Crystal & Space group & Functional & Bulk elastic modulus [GPa] \\
\hline
cubic ScBe2 & Fd-3m, no. 227 & r²SCAN & 93 \\
trigonal Rb3Al11O18 & P-3m1, no. 164 & r²SCAN+rVV10 & 123 \\
orthorhombic LiSr4AgAs2Te2 & Pmmn, no. 59 & r²SCAN+rVV10 & 44 \\
triclinic Bi10Ge4O23 & P1, no. 1 & r²SCAN & 59 \\
hexagonal Ni2Nb9S6 & P-62m, no. 189 & r²SCAN+rVV10 & 130 \\
tetragonal HfCo2Si2 & I4/mmm, no. 139 & r²SCAN & 207 \\
orthorhombic K3TaTe4 & Cmc21, no. 36 & r²SCAN+rVV10 & 15 \\
triclinic Tl4HfS4 & P-1, no. 2 & r²SCAN+rVV10 & 28 \\
orthorhombic Mg2VO3 & Immm, no. 71 & r²SCAN & 175 \\
hexagonal CsGdO2 & P63/mmc, no. 194 & r²SCAN+rVV10 & 86 \\
triclinic Li3InO3 & P1, no. 1 & r²SCAN+rVV10 & 110 \\
CsY3F10 & Fm-3m & r²SCAN & 97 \\
trigonal CaPb2MgTe2O12 & P-3, no. 147 & r²SCAN+rVV10 & 108 \\
rhombohedral LuPa3N4 & R-3m, no. 166 & r²SCAN & 216 \\
orthorhombic Ti4GeSi7 & I212121, no. 24 & r²SCAN & 146 \\
cubic YPd2 & Fd-3m, no. 227 & r²SCAN & 131 \\